{"formula": "low-density non-crystalline InGaZnO4 (mass density 5.24 g/cm³)", "case": "Ga atom (neighbours O at 1.84, 1.89, 1.97 and 2.15 Å; H at 1.65 Å; nearest metal In at 3.03 Å; 1.65 Å from the defect) at an O vacancy holding one H (charge -1; as H on metal; the missing O was bonded to 1 In, 1 Ga and 1 Zn; nearest metals Ga at 1.7 Å, Zn at 1.9 Å, Zn at 2.9 Å, In at 3.2 Å and In at 3.6 Å)", "xc": "HSE06 ΔSCF on r2SCAN geometries", "remark": "not checked against measurements; a learned potential made the glass; it may ionize in a larger cell; metals trap two of the electrons, and in HSE06 such forms are almost never as stable as charge +1; without the cell's charged background, about 0.2 eV higher per unit of positive charge", "Ga 2p binding energy relative to the average for gallium in the defect-free film [eV]": -0.17}